Calculated properties

K2PdS2 (Cmc21, orthorhombic) | DD-RSH-CAM | calculated E_gap 3.2 eV
Ti2VAlC2 (P3m1, trigonal), constrained to the Ti2NbAlC2 lattice | rMS-RPBEl | calculated E_gap 0.0 eV
CaCdAg4 (F-43m, cubic) | r2SCAN | calculated E_gap 0.0 eV
TiRh2 (Cmmm), +1% biaxial strain in the (001) plane, other dimensions held | BEEF-vdW | calculated E_gap 0.0 eV